DFT results

Task: estimate the PBEsol result for monoclinic CuCsH<sub>2</sub>O<sub>2</sub> in C2.
Answer: calculated lowest direct bandgap 2.471 eV

Task: estimate the HSE06@PBE result for trigonal Al<sub>4</sub>Se<sub>3</sub>S in P3m1 ((0001)-plane biaxial strain: +3%, cell clamped out of plane).
Answer: calculated lowest direct bandgap 2.422 eV

Task: estimate the PBE result for CuAu-ordered GaAlN2 in P-4m2.
Answer: calculated lowest direct bandgap 2.705 eV

Task: estimate the HSE06@PBE result for a 2D form of BiSb<sub>5</sub>Te<sub>9</sub> (-1% in-plane uniaxial strain perpendicular to the shortest lattice vector).
Answer: calculated lowest direct bandgap 1.266 eV